formula, space group, case, method, remark, result
wurtzite AlN, P63mc, "Be on Al's site, charge 0, spin 1/2, about C3v symmetry, nucleus: N with 1 Be at 1.72 Å and 3 Al at 1.89 to 1.91 Å, 3.23 Å from the atom with the most spin, mean of 3 alike", r²SCAN on HSE06 geometries, -, quadrupolar coupling constant CQ for nitrogen-14 -0.40 MHz; integrated spin magnetization in the atom's Voronoi volume 0.029 electrons
"La2O3(0001) (hexagonal phase, clean surface)", -, "surface O atom (bonded to La, and to C of the adsorbate; 1.8 Å above the adsorbate-free surface's top heavy atom) beside intact adsorbed Mo(CO)6, surface coverage 0.83 nm⁻²", r²SCAN on r²SCAN+rVV10 geometries, a bond of the surface opens, Bader atomic charge q(O) in the electronic ground state -1.25 e
B-doped silica glass with B/Si = 4/15 (simulated as Si30B8O72), -, "one He atom, at rest in the lowest-energy site of one cell, centered 3.21 Å from the nearest atom of the pristine glass, shortest contact He–O 3.21 Å", r²SCAN+rVV10, the glass is a bond-switching model, atoms-in-molecules (AIM) charge on helium 0.00 e; maximum displacement magnitude among the glass matrix atoms 0.01 Å; strain energy stored in the glass 0.00 eV
MgZnSe2, "P-4m2, #115", "palladium replacing zinc, ordered alloy, elemental reference states for all atomic chemical potentials", r²SCAN+rVV10 with HSE06 band edges, not checked against measurements, formation energy (EF = Eg/2) 2.59 eV; q minimizing the formation energy E_f(q) at EF = Eg/2 above the VBM 0.00 e
amorphous LaAlO3, -, "one N2 molecule, at one cell's bottleneck, in a ring of 2 Al, 2 La and 4 O atoms, centred 1.66 Å from the nearest atom of the undisturbed glass, closest contact N to O 2.46 Å", transition-state theory on r²SCAN+rVV10, not checked against measurements; a learned potential made the glass; bonds of the glass change; a lower path may be missing; uncertain by an order of magnitude or more; a real film may be far more permeable, "log10 permeability coefficient (mol m⁻¹ s⁻¹ Pa⁻¹) for that cell at 25 °C, dilute gas -71.7; log10 permeability coefficient (mol m⁻¹ s⁻¹ Pa⁻¹) for that cell at 200 °C, dilute gas -50.9; log10 permeability coefficient (mol m⁻¹ s⁻¹ Pa⁻¹) for that cell at 400 °C, dilute gas -40.3"
α-cristobalite SiO2(101) slab bearing 4.9 single silanols (≡Si-OH) per square nanometer of surface, -, "band of the scissor of OH2 bonded to Y (one mode per cell) at the reacting site after the step Y-O-H* + HfCl4 → Y-O-HfCl3* + HCl (earlier: YCp3 binds at O-H and loses Cp as CpH, then H2O replaces the grafted group's Cp with OH, releasing CpH (twice)), supercell cross-section 1.6 nm²", rev-vdW-DF2, "such values missed their lab check in r2SCAN+rVV10; one OH had gained or lost an atom beforehand, which the equation doesn't show; the product may have lower forms", wave number (harmonic) 1603 cm^-1
substitutional N at the O site in a-InGaZnO with In:Ga:Zn = 3:1:1, -, "parent site O, CN = 3: Zn (1.92 Å), In (2.06 Å), In (2.08 Å)", HSE06 (relaxed in HSE06), "a learned potential made the glass; not checked against measurements, and a related check on crystals missed; one site in one model; includes a lasting rearrangement of the glass", E_CBM - E(+/0) 0.36 eV; E(+/-) - E_VBM 1.72 eV; E(+/0) - E_VBM 1.86 eV
"HfSSe/HfS2 van der Waals bilayer in AbC CbA stacking, upper HfSSe layer with Se facing HfS2, S facing vacuum and Hf in between", -, "stacking listed bottom to top, anions in uppercase, layers strained to a common in-plane lattice constant", LDA, not checked against measurements, E_tot − E_tot(AbC AcB stacking) 55.56 meV per unit cell; vertical separation between the closest atomic planes of neighboring layers 3.453 Å; dipole potential step (upper vacuum relative to lower vacuum) 101.5 mV
bare (111)-oriented palladium surface, -, "surface Pd atom (bonded to 2 H and 9 Pd; 0.1 Å above the adsorbate-free surface's top heavy atom) beside reacted AsH3 (split into As (on Pd) and 3 × H (on Pd)), surface coverage 0.95 nm⁻²", r²SCAN on r²SCAN+rVV10 geometries, other products may be lower, "Bader atomic charge q(Pd) in the electronic ground state 0.06 e; Pd Bader charge (core-hole state, incl. hole charge) 0.25 e"
bare (100)-oriented copper surface, -, "C atom (in CH3; bonded to 3 H, and to 2 Cu of the surface) of the adsorbed product of the step AlMe3 → AlMe2* + Me*, surface coverage 0.99 nm⁻²", RPBE ΔSCF on r²SCAN+rVV10 geometries, "its lab check passed, but had no case like this; the product may have lower forms", "C 1s BE (vs. EF, one-point calibration to experiment) 283.39 eV"
substrate-free 1L 2H-MoSe2 with one Br adatom, -, -, HSE, a charge is only barely stable; such values missed their lab check, E(+/0) - E_VBM 0.08 eV; E_CBM - E(+/0) 1.89 eV; vacuum-referenced (+1/0) charge transition level -5.64 eV
a-GaZnO (Ga:Zn = 1:2), -, "O atom (neighbours Ga at 1.83 Å (which has 5 O), Zn at 1.86 Å (4 O), Zn at 2.01 Å (4 O); 2.68 Å from the defect) at an O vacancy holding one H (charge -1; as H on metal; the missing O was bonded to 4 Zn; nearest metals Zn at 1.7 Å, Zn at 2.0 Å, Zn at 2.3 Å, Zn at 2.7 Å and Zn at 3.3 Å)", HSE06 ΔSCF on r²SCAN geometries, "not checked against measurements; a learned potential made the glass; it may ionize in a larger cell; metals trap two of the electrons, and in HSE06 such forms are almost never as stable as charge +1; includes a lasting rearrangement of the glass; without the cell's charged background, about 0.2 eV higher per unit of positive charge", oxygen 1s core-level binding energy minus its mean value in the film without defects -0.22 eV
clean Ru(10-10) surface after uptake of 6.5 S atoms/nm², -, "removal of one surface atom as Ru(g), 0.92 nm^2 surface supercell", RPBE//r²SCAN+rVV10, not checked against measurements; an upper bound; r2SCAN+rVV10's magnetism here may be an artefact, "removal energy at the easiest site found, with any ligands taken from the surface 6.73 eV"
atomic H adsorbed on Ni-terminated δ-Ni2Si(100) (axes b < a < c) precovered with 9.6 SiCl per nm², -, cell cross-section 1.05 nm^2, optB88-vdW//rev-vdW-DF2, the same calculation in rev-vdW-DF2 missed its lab check on clean surfaces; an adsorbed state may be short-lived, formation energy relative to H2(g) 0.36 eV; shift in adsorption energy vs. the clean surface (positive if weaker) 0.57 eV
C-type yttria, -, "hydrogen-calcium pair (H_i–Ca_Y), lowest formation energy configuration for each q", DD-r²SCAN, not checked against measurements, "relaxation volume ΔV_rel of the +1 charge state, Fermi energy at the valence band edge 6.1 Å³; relaxation volume at charge +1, Fermi level at the bottom of the conduction band 10.8 Å³"
the reaction Si3H8* → SiH3SiH2* + SiH3* on Si-terminated IrSi(011) (axes b < a < c) precovered with 8.9 Cl per nm², -, 1.57 nm² cell, optB88-vdW//rev-vdW-DF2, "the same calculation in rev-vdW-DF2 missed its lab check on clean surfaces' barriers; only an estimate, as no saddle converged; it binds differently on the clean surface; the clean surface's value is doubtful", "ΔEa,app (covered − clean), with gas-phase reference states 2.53 eV"
"Ga-site vacancy with 3 H atoms added, near the interface of Al2O3 on (0001) GaN", -, "0.8 Å inside GaN from interface 1, Al2O3/GaN on the (0001) Ga face", r²SCAN, one site in one model; the defect moves or rebonds away from this site; includes a wider rearrangement of the stack; an unsure charge correction; not checked against measurements, "energy required to remove 3 H as free atoms, with the charge staying at +4 10.84 eV"
gas-phase ligand exchange NbH3Cp2 + AlCl3 → NbH3CpCl + AlCpCl2, -, -, ωB97M-V//ωB97X-D3(BJ), -, Eckart κ(T) for the highest transition state at T = 100 °C 1; Eckart κ(T) for the highest transition state at T = 200 °C 1; Eckart κ(T) for the highest transition state at T = 300 °C 1; Eckart κ(T) for the highest transition state at T = 400 °C 1
nickel monosilicide, "Pnma, #62", "V_Ni–O complex, O coordination: 3 Si, incl. E_f(V_Ni) vs. elemental Ni, O source: H2O, H2 released", r²SCAN+rVV10 on rescaled r²SCAN geometries, not checked against measurements, E_sol (no ZPE) 2.34 eV; energy of dissolution (r2SCAN ZPVE included) 2.12 eV
reaction Co(tmeda)Cl2* → Co(tmeda)Cl* + Cl* on Co/Si-terminated CoSi(100) precovered with 5.1 CH3 per nm², -, "1.56 nm² cell, tmeda: tetramethylethylenediamine", r²SCAN+rVV10//rev-vdW-DF2, "the same calculation in rev-vdW-DF2 missed its lab check on clean surfaces' barriers; the energy of spin polarization is rev-vdW-DF2's; the barrier may be too high, as the path starts above the reactants' lowest state; the slab's lower magnetic state isn't used; may be off by tenths of an eV, from the treatment of spin", forward activation barrier from the adsorbed reactant 1.01 eV
F-terminated monoclinic HfO2(001) (7.6 bridging F/nm²), -, "B atom (bonded to 4 H and B; 2.5 Å above the adsorbate-free surface's top heavy atom) of intact adsorbed B2H6, surface coverage 0.95 nm⁻²", PBEsol ΔSCF on r²SCAN+rVV10 geometries, "its lab check passed, but had no case like this; one of several forms of this termination; the surface is metastable, as it has a lower form; at best metastable, as a reacted form is lower", BE(B 1s) relative to E_vac of the surface prior to adsorption (single-line experimental calibration) 196.19 eV
amorphous HfO2 on amorphous In2O3, -, Hf atom (bonded to 6 O at 2.00 to 2.20 Å; 3.0 Å from the defect's centre; 0.5 Å into the amorphous HfO2 from the interface) at an O vacancy with added N (charge +5; 0.4 Å into the amorphous In2O3 from the interface) in a stack, r²SCAN ΔSCF on HSE06 geometries, atoms' shifts narrowly missed their lab check; one small model of the interface; includes a wider rearrangement of the stack; an unsure alignment; atoms move off their sites; the passivant doesn't stay bonded at the defect; a lower structure may be missing; the frozen core made Hf's shifts 21% too large in test molecules, Hf 4f XPS peak shift toward higher binding energy from the average position inside the amorphous HfO2 before the defect is introduced 0.08 eV
"orthorhombic antipolar ZrO2 (space group No. 61, Pbca) containing gallium on 6.25% of its cation sites and charge-balancing oxygen vacancies on 1.56% of its O sites", -, "+2% biaxial strain relative to the polar phase's (001) plane, lowest-energy orientation for this phase, one Zr30Ga2O63 SQS cell", r²SCAN, not checked against measurements, "shortest edge length of the pseudo-cubic unit cell 4.954 Å; pseudocubic lattice parameter bpc, with apc ≤ bpc ≤ cpc 5.163 Å; longest edge of the pseudocubic cell 5.386 Å"
"H_i defect in amorphous Ga-Zn oxide, cation ratio Ga:Zn = 1:5", -, sample average, DD-PBE0 + transition-state theory with r²SCAN prefactors, "a learned potential made the glass; the activation energy is too high, to judge by measurements", "log10(D [cm²/s]) (q = +1, T = 100 °C) -18.8; log10(D [cm²/s]) (q = +1, T = 200 °C) -15.0"
SiH3SiH2 adsorbed on the Mo(110) surface with 2.3 preadsorbed acetylacetonate ligands per nm², -, "1.75 nm² cell, acac: acetylacetonate", rev-vdW-DF2, this method missed its lab check on clean surfaces; an adsorbed state may be short-lived; the layer has a lower arrangement that the search missed; the clean surface's cell may differ in width, shift in adsorption energy vs. the clean surface (positive if weaker) 0.20 eV
N on O's site with added H near the interface of amorphous HfO2 on amorphous InGaZn4O7, -, 2.7 Å into the amorphous InGaZn4O7 from interface 1, HSE, one site in one model; shallow levels aren't counted; the passivant doesn't stay bonded at the defect; includes a wider rearrangement of the stack; a more oxidized form may be more stable; its depth differs with its charge, stable charge state at the VBM of amorphous InGaZn4O7 6 e
H-covered GaN(0001)-2×2 with N adatoms, -, "reaction AlCl3(g) + H* → AlCl2* + HCl(g) (exchange with a surface group; the molecule's Cl atom bonds to the surface group's H atom, and the rest of the molecule stays on the surface) at a surface N adatom, 1.05 nm² cell", rev-vdW-DF2//r²SCAN+rVV10, not checked against measurements, E_ads of the unreacted molecule (negative = bound) -3.01 eV; energy of the separated products relative to the separated reactants 0.33 eV
reaction Cu(hfac)(vtms)(g) + 2 Al(CH3)3(g) → CuAl(s) + Al(hfac)(CH3)2(g) + vtms(g) + 1/2 CH3CCH(g) + 5/2 CH4(g), -, "hfac: hexafluoroacetylacetonate, vtms: vinyltrimethylsilane, SiC5H12", ωB97M-V with measured sublimation enthalpies and rev-vdW-DF2's formation energy of the solid, this method missed its lab check, enthalpy of reaction at 298 K -2.54 eV
GaN (P63mc) with Hf on 1.39% of the Ga sites (6.1×10²⁰ cm⁻³), -, "periodic array of neutral dopants, at the undoped r2SCAN lattice, no spin-orbit coupling", LAK on r²SCAN geometries, the same calculation in HSE06 missed its lab check, Burstein–Moss shift of the undoped host at the same electron concentration in the rigid-band approximation 1.049 eV; optical effective mass for the same electron doping modeled by a rigid Fermi-level shift in the undoped host 0.373 m0; bare plasma energy for the same number of electrons in the rigid bands of the undoped host 1.50 eV
Ir(cyclo[C(CH2)CHCHCHCH])(cod) adsorbed on Ir(100), -, "cod: 1,5-cyclooctadiene", RPBE//rev-vdW-DF2, "the same calculation in rev-vdW-DF2 missed its lab check; an adsorbate's ring lies on the surface, and has nearly left its metal", "energy of formation from Ir(s), CH4(g) and H2(g) 15.52 eV"
a shorted capacitor of polar (Pca21) Hf0.5Zr0.5O2 (001) between Ti-ended TiN(111) electrodes, -, "8 cation planes thick, ordered alloy, rock-salt TiN strained to fit the film, abrupt single-domain model, polarization counted from cubic fluorite, with 1/2 H added for each outermost cation at its top interface, polarized away from the top interface", r²SCAN+rVV10, the same calculation in HSE06 missed its lab check; the film became distorted at an interface, EC − EF at the interface that the polarisation points away from 1.00 eV; electron Schottky barrier height with polarization pointing toward the interface 0.41 eV; p-type Schottky barrier with polarisation pointing away from the interface 3.57 eV; hole injection barrier at the electrode to which the polarization points 4.17 eV
Fd-3m diamond doped to a level of 5.5×10²¹/cm³ by replacing 3.12% of its C with N, -, "ordered doping, neutral 3m-symmetry centers, lattice parameters constrained to undoped r2SCAN values, excluding spin-orbit coupling", r²SCAN, not checked against measurements; other states lie between the host-like edges, calculated eigenvalue gap between occupied and empty bands of the doped system on the k-mesh used 0.975 eV